Computed values

| compound | symmetry | system | theory | ionization potential [eV] | observed |
|---|---|---|---|---|---|
| baddeleyite-type TiO2(010) slab | - | t_film = 4.9 Å | PBEsol | 6.69 | TiO2 (phase not stated): ionisation energy 7.3 eV |
| TlNaF2(11-20) slab | R-3m | t_film = 7.0 Å | LDA | 5.06 | - |